Simulation summary

Within rVV10, Hf3Co2Ge3 (Cmcm) is found to have a density of states within about 0.4 eV of the Fermi level of 0.702 states/eV per atom.

Within WC, a niobium atom occupying a zirconium lattice site (Nb(Zr)) (site 3 of 3) in Zr5Ti3N8 (P4/mmm) (Nb doping level: 20%) is found to have a density of states within about 0.4 eV of the Fermi level of 0.390 states/eV per atom.

Hf3Co2NiSi3 (P3m1) was studied in r2SCAN+rVV10, where its density of states within about 0.4 eV of the Fermi level equals 0.399 states/eV per atom.

The neutral tin vacancy (V(Sn)) in ZrCu2Sn (P63/mmc) (cell size N_atoms = 32) was studied in r2SCAN+SOC, where its density of states within about 0.4 eV of the Fermi level equals 0.270 states/eV per atom.

Within r2SCAN, a germanium atom occupying an aluminum lattice site (Ge(Al)) in V3W2Al (P4/mmm) (substitution level 1/4) (remark: doubtful: the average over energy may be far from the value at the Fermi level itself, and can even change the other way) is found to have a density of states within about 0.4 eV of the Fermi level of 0.750 states/eV per atom.

Sc2HfFe9 (R-3m) was studied in optPBE-vdW, where its density of states within about 0.4 eV of the Fermi level equals 1.029 states/eV per atom, its spin polarisation near the Fermi level equals -7.30 % and its largest spin moment on one atom equals 1.632 μB.

A neutral oxygen interstitial (O(i)) in Ni3Sb (Pm-3n) (cell size N_atoms = 32) was studied in HSE06 (remark: doubtful: the average over energy may be far from the value at the Fermi level itself, and can even change the other way), where its density of states within about 0.4 eV of the Fermi level equals 0.475 states/eV per atom.

A palladium atom occupying an aluminum lattice site (Pd(Al)) (12-fold site) in ε-Fe5Al8 (substitution level 1/16) was studied in HSE06, where its density of states within about 0.4 eV of the Fermi level equals 0.231 states/eV per atom, its spin polarisation near the Fermi level equals -19.27 % and its largest spin moment on one atom equals 2.686 μB.

Within PBEsol, Au substituting for Pt in PtAg3 (Pm-3m) (1 in 8) is found to have a density of states within about 0.4 eV of the Fermi level of 0.304 states/eV per atom.

Within MS-PBEl, Hf4RhPd3 (Pm) is found to have a density of states within about 0.4 eV of the Fermi level of 0.730 states/eV per atom.

IrAl3 (P63/mmc) was studied in rev-vdW-DF2, where its density of states within about 0.4 eV of the Fermi level equals 0.221 states/eV per atom.

Y2Pt3NiGe4 (C222) was studied in BLYP (remark: doubtful: the cells may differ in a second way, such as a distortion that only some of them made, so their differences needn't come from the stated change), where its density of states within about 0.4 eV of the Fermi level equals 0.550 states/eV per atom.